DFT results

* reaction Ru(dmpd)2* → Ru(dmpd)* + dmpd* on Ru(10-15) precovered with 5.9 NH per nm², 1.69 nm² cell, dmpd: 2,4-dimethylpentadienyl: RPBE//rev-vdW-DF2 (remark: the layer rearranges into a higher form than its reference, and a lower one may exist; the search may have missed a lower arrangement of the layer; DFT didn't follow the whole path; the clean surface's value is doubtful; the top lies below the separated reactants or products) difference in gas-referenced transition-state energy between the covered and clean surfaces (covered − clean) 2.84 eV
* zinc-blende GaAs (F-43m), Si on Ga's site next to a vacancy of As, charge +1, spin 1/2, about Cs symmetry, nucleus: As with 4 Ga at 2.45 to 2.46 Å, 6.18 Å from the atom with the most spin, mean of 2 alike: PBEsol on HSE06 geometries (remark: this charge is never the stable one) C$_{Q}$(⁷⁵As) 10.3 MHz, N↑ − N↓ in the atom's Voronoi cell 0.017 electrons